Task: estimate the ωB97M-V//r2SCAN+rVV10 result for Ta(NMe2)5 adsorbed on Ge(100)-(2×1), with one H on each dimer atom (coverage 0.78 per nm², reacted: TaC10H31N5 (with H from the surface, on Ge)) (remark: not checked against measurements; other products may be lower).
Answer: energy of reactive adsorption from the gas phase, negative for exothermic adsorption -1.37 eV

Task: estimate the RPBE-D3//r2SCAN+rVV10 result for GeH4 adsorbed on fluorinated rutile SnO2(110), with 4.7 terminal F and 4.7 bridging F per nm² (coverage 0.78 per nm², reacted: split into GeH2 (on F) and H2 (unbound), 2 Ge-H bonds opened and 1 H-H bond formed) (remark: not checked against measurements; electrons probably enter the slab's conduction band, so it's sensitive to the cell and method; depends on the slab's thickness; other products may be lower).
Answer: energy of reactive adsorption from the gas phase, negative for exothermic adsorption -1.09 eV